Calculated properties

monoclinic Ga2O3, Ga-site Bi, on the Ga site with 6 O neighbours at a mean 2.00 Å, net spin 0 μB at charge +2 and 1 μB at charge +1 / HSE / E(+/2+) - E_VBM: 2.03 eV / E_CBM - E(+/2+): 2.18 eV
rhombohedral LaAlO3, complex of Al-site Mg and O-site N, in its lowest form at each charge / r²SCAN (remark: not checked against measurements) / E(2+/3+) - E_VBM: 0.49 eV